## Ba2LaTaO6 (space group C2/m, monoclinic), cesium-on-barium substitution, on 1 of 8 sublattice sites
TASK results
net spin magnetic moment per cell: 0.999 μ_B
maximum spin magnetic moment on a single atom: 0.063 μ_B

## B4P2AsSb (space group R3m, rhombohedral), neutral phosphorus vacancy (site 2 of 2), periodic cell with 72 atoms
r2SCAN+D3(BJ)-ATM results
net spin magnetic moment per cell: 1.034 μ_B
maximum spin magnetic moment on a single atom: 0.215 μ_B

## stannite Cu2ZnSnSe4, hafnium-on-copper substitution, on 1 of 8 sublattice sites
r²SCAN results
remark: doubtful
net spin magnetic moment per cell: 1.033 μ_B

## BaMnAl3 (space group Pm-3m, cubic), neutral aluminum vacancy, periodic cell with 40 atoms
LDA results
remark: doubtful
net spin magnetic moment per cell: 0.886 μ_B
maximum spin magnetic moment on a single atom: 0.467 μ_B